r²SCAN+SOC predicts that a neutral vacancy on the platinum sublattice (V_Pt) (site 1 of 2) in Pt₃Ag (Cmmm, No. 65) ((110)-oriented, in-plane biaxial strain of +0.5%, supercell size 32 atoms) has a density of states within about 0.4 eV of the Fermi energy of 0.838 states/eV per atom.
PBE+D3(BJ) gives an antimony-for-sulfur substitution (Sb_S) in NbWS₂Se₂ (P6̄m2, No. 187) (dopant: Sb, 12.5%) a density of states within about 0.4 eV of the Fermi energy of 0.405 states/eV per atom.
r²SCAN+rVV10 gives a neutral vacancy on the sulfur sublattice (V_S) (site 2 of 8) in TaWMo₂S₈ (P3m1, No. 156) (periodic cell with 36 atoms) a density of states within about 0.4 eV of the Fermi energy of 0.138 states/eV per atom.
LDA gives a neutral vacancy on the niobium sublattice (V_Nb) in TiNbO₄ (Cmmm, No. 65) (periodic cell with 24 atoms) (remark: doubtful) a density of states within about 0.4 eV of the Fermi energy of 0.217 states/eV per atom.
PBEsol predicts that a 2D form of TaPt₃S₈ (remark: doubtful) has a density of states within about 0.4 eV of the Fermi energy of 0.269 states/eV per atom.
PBEsol gives a palladium-for-silver substitution (Pd_Ag) in Li₃Ag (P6₃/mmc, No. 194) (dopant: Pd, 16.7%) a density of states within about 0.4 eV of the Fermi energy of 0.356 states/eV per atom.
r²SCAN predicts that AgPt₃Au₂ (C2, No. 5) has a density of states within about 0.4 eV of the Fermi energy of 0.708 states/eV per atom.
r²SCAN+SOC predicts that a neutral carbon interstitial (Cᵢ) in Ti₃WCN (Imm2, No. 44) (periodic cell with 30 atoms) has a density of states within about 0.4 eV of the Fermi energy of 0.461 states/eV per atom.
LDA predicts that ordered Hf₀.₅Zr₀.₅C (Pmmn, No. 59) has a density of states within about 0.4 eV of the Fermi energy of 0.149 states/eV per atom.
PBE gives Te substituting for S (site 2 of 3) in Ti6SeS5 (P-6m2) (5% Te) (remark: doubtful: the average over energy may be far from the value at the Fermi level itself, and can even change the other way) a density of states within about 0.4 eV of the Fermi energy of 0.689 states/eV per atom.
PBEsol predicts that Bi substituting for Si in HfNi2Si2 (I4/mmm) (1 in 10) has a density of states within about 0.4 eV of the Fermi energy of 0.489 states/eV per atom.
PBE gives Nb₂AlC MAX phase (P6₃/mmc, No. 194) a density of states within about 0.4 eV of the Fermi energy of 0.354 states/eV per atom.
RPBE predicts that TiNb₂CN₂ (P3̄m1, No. 164) has a density of states within about 0.4 eV of the Fermi energy of 0.435 states/eV per atom.
PBE+U gives a chlorine-for-oxygen substitution (Cl_O) (next to 1 Fe and 3 In) in In₂MnFeO₆ (P6̄m2, No. 187) (dopant: Cl, 16.7%) (remark: not the ground state; doubtful) a density of states within about 0.4 eV of the Fermi energy of 0.187 states/eV per atom and a spin polarization around the Fermi energy of 16.95 %.
rVV10 gives an iron-for-tungsten substitution (Fe_W) in NbWSe₄ (P6̄m2, No. 187) (substitution level 1/4) a density of states within about 0.4 eV of the Fermi energy of 0.537 states/eV per atom, a spin polarization around the Fermi energy of 18.84 %, a total spin moment m_s of the cell of 1.241 μ_B and a max. atomic spin moment m_s of 1.649 μ_B.
r²SCAN gives an oxygen-for-nitrogen substitution (O_N) in Zr₃N₂ (R3̄c, No. 167) (substitution level 1/12) a density of states within about 0.4 eV of the Fermi energy of 0.413 states/eV per atom.